{"compound": "amorphous Ga2O3 (a-Ga2O3)", "system": "Ga atom (bonded to 4 O at 1.84 to 1.90 Å), defect-free, melt-quenched sample 6", "method": "HSE06 on r²SCAN geometries", "remark": "such values missed their lab check; a learned potential made the glass", "NQCC C_Q for Ga-71 [MHz]": -19.2}
{"compound": "amorphous In-Ga oxide (In:Ga = 1:5)", "system": "Ga atom (bonded to 4 O; 3.19 Å from the defect) at an O vacancy holding two H (charge 0; as two H on metals; the missing O was bonded to 3 Ga; nearest metals Ga at 1.9 Å, Ga at 2.0 Å, Ga at 2.1 Å, Ga at 3.7 Å and Ga at 3.9 Å)", "method": "r2SCAN", "remark": "such values missed their lab check; a learned potential made the glass", "NQCC C_Q for Ga-71 [MHz]": 9.5, "electric field gradient asymmetry parameter": 0.74}
{"compound": "amorphous ternary oxide containing gallium and zinc in a mole ratio of 2 to 1", "system": "Ga atom (bonded to 4 O; 3.93 Å from the defect) at an O vacancy holding one H (charge +1; as H on metal; the missing O was bonded to 2 Ga and 2 Zn; nearest metals Zn at 1.9 Å, Ga at 1.9 Å, Zn at 2.4 Å, Ga at 2.4 Å and Zn at 3.4 Å)", "method": "r2SCAN", "remark": "such values missed their lab check; a learned potential made the glass; the sign means little, as η is near 1", "NQCC C_Q for Ga-71 [MHz]": 13.5, "electric field gradient asymmetry parameter": 0.92}
{"compound": "amorphous Ga-Zn oxide (Ga:Zn = 5:1)", "system": "Ga atom (bonded to 4 O; to 5 O without the defect; 3.54 Å from the defect) at interstitial H (charge -1; as H on metal; nearest metals Ga at 1.5 Å, Ga at 2.4 Å, Ga at 2.6 Å, Ga at 3.0 Å and Ga at 3.1 Å)", "method": "r2SCAN", "remark": "such values missed their lab check; a learned potential made the glass; usually not the lowest form at this charge", "NQCC C_Q for Ga-71 [MHz]": -23.7, "electric field gradient asymmetry parameter": 0.46}
{"compound": "non-crystalline In–Ga–Zn oxide with [In]:[Ga]:[Zn] = 1:4:1", "system": "Ga atom (bonded to 4 O; 3.16 Å from the defect) at interstitial H (charge +1; as a hydroxyl; nearest metals Ga at 2.5 Å, Ga at 2.6 Å, Ga at 2.6 Å, Ga at 3.1 Å and Ga at 3.2 Å)", "method": "r2SCAN", "remark": "such values missed their lab check; a learned potential made the glass", "NQCC C_Q for Ga-71 [MHz]": 18.1, "electric field gradient asymmetry parameter": 0.45}